Q: What does RPBE on rescaled r2SCAN geometries give for the point defect B_i in TiN (space group Fm-3m) (under 1 bar each of B2H6 and H2, if no compound forms) (remark: not checked against measurements)?
A: The log10 of the boron solubility (atoms per host atom) at 100 °C is -57.5, the log10 of the boron solubility (atoms per host atom) at 400 °C is -29.4 and the log10 of the boron solubility (atoms per host atom) at 800 °C is -16.3.

Task: estimate the rev-vdW-DF2 result for a 5-layer stack of WSe2 in AbA CaC BcB AbA BaB stacking (sites lettered from the bottom, anions in capitals) (remark: not checked against measurements).
Answer: in-plane lattice constant held at the single-layer value 3.299 Å, per-interface interlayer cohesive energy 22.64 meV/Å^2, electrostatic potential difference (vacuum above minus vacuum below) 159.9 mV and P_2D (out of plane, positive upward) 1.416 pC/m

Task: estimate the LAK on r2SCAN geometries result for an O atom (bonded to 1 In, 1 Ga and 1 Zn; 3.02 Å from the defect) at an O vacancy (charge +2; the missing O was bonded to 1 In and 2 Ga; nearest metals In at 2.5 Å, Ga at 2.6 Å, Ga at 2.8 Å, Zn at 3.3 Å and Zn at 3.3 Å) in reduced-density amorphous InGaZnO4 (ρ = 4.75 g cm⁻³) (remark: such values missed their lab check; a learned potential made the glass).
Answer: ¹⁷O C_Q 4.60 MHz

Q: What does hybrid DFT (HSE06) give for the (H_i + O_i) complex in corundum (Al2O3) (charge 0, spin 1/2, about C1 symmetry, nucleus: Al with 6 O at 1.80 to 2.24 Å, 1.8 Å from the atom with the most spin) (remark: this charge is never the stable one)?
A: The aluminum-27 nuclear quadrupole coupling eQV_zz/h is 7.94 MHz, the EFG asymmetry (Vxx − Vyy)/Vzz is 0.80, the Voronoi spin population of the atom is -0.006 electrons, the net s-electron spin within the atom's projector augmented-wave sphere is -0.002 electrons, the p-orbital spin population in the atom's PAW sphere is -0.004 electrons and the integrated d spin density inside the atomic PAW sphere is -0.001 electrons.